formula; space group; theory; lowest optical phonon at the zone centre (negative if imaginary) [cm⁻¹]
CaZnP; C2/m; GGA-PBEsol; 124.5
Ba6Sr2Pd; Fm-3m; GGA-PBEsol; 32.93